DFT results

zinc blende ZnS, Bi substituting for S, at the chemical-potential limit giving the lowest formation energy, Δμ(Bi) = 0 eV, Δμ(S) = -1.97 eV (elemental references)
functional: r²SCAN with HSE06 band edges
remark: not checked against measurements
E_form at the VBM (q = +2): 0.42 eV
E_form at the VBM (q = +1): 1.00 eV
E_form at the VBM (q = 0): 2.22 eV
E_form at the VBM (q = -1): 4.09 eV
formation energy (EF = Eg/2): 2.22 eV

ordered Ga0.25Al0.75P (No. 215), Se substituting for P, alloy with ordered site occupancies, growth conditions best suited to forming the defect, μ_Se − μ_Se(elemental) = -1.38 eV, μ_P − μ_P(elemental) = -1.04 eV
functional: r²SCAN with HSE06 band edges + a hydrogenic model with r²SCAN's band mass
remark: not checked against measurements
E_form at the VBM (q = 0): 1.04 eV